DFT (r2SCAN) gives CaMg2P2 (I4/mmm, tetragonal) an enthalpy of formation of -0.9 eV per atom.

DFT (PBEsol) gives Sc2Zr3N4 (P-3m1, trigonal) an enthalpy of formation of -1.8 eV per atom.

PET-OMat-S (machine-learned potential) predicts that H4MnBi3NS6 (R3, rhombohedral) has an enthalpy of formation of -0.3 eV per atom.

RPA@PBEsol predicts that FeCo6Pd (Pmm2, orthorhombic) (remark: doubtful: it includes the strain energy of another functional's geometry) has an enthalpy of formation of 0.0 eV per atom.